InGaAlP3 (No. 8)
functional: PET-OMat-S (machine-learned potential)
bulk modulus: 72 GPa

In2GaS4 (No. 156), freestanding sheet, 2 layers
functional: r2SCAN+D4
DOS within ~0.2 eV of E_F: 0.418 states/eV per atom

Zr4CN3 (C2/m), (010) surface, 4.9 Å film
functional: PBEsol
DOS within ~0.2 eV of E_F: 0.466 states/eV per atom

Al2TeSe (R3m), sheet, 1 layer
functional: PBE+SOC
remark: doubtful
electron affinity χ: 3.60 eV

β-silicon nitride(0001) surface (No. 176), 7.3 Å film
functional: PBE+D3(BJ)
electron affinity χ: 4.03 eV
measured: Si3N4 (amorphous): electron affinity = 2.1 eV

wurtzite AlAs (P63mc), (11-20) surface, 10.1 Å film
functional: r²SCAN
electron affinity χ: 3.82 eV
measured: AlAs (F-43m): electron affinity = 3.5 eV (300 K)

LiSiNO (Pca21), (100) surface, 10.4 Å film
functional: PBEsol
mean distance to the closest neighbouring atom: 1.697 angstrom
slab thickness between the outermost nuclei: 8.840 angstrom
minimum nearest-neighbour distance: 1.581 angstrom

ordered SnS1.5Te0.5 (No. 156), neutral S monovacancy (site 2 of 3), 24-atom cell
functional: LDA
DOS within ~0.4 eV of E_F: 0.335 states/eV per atom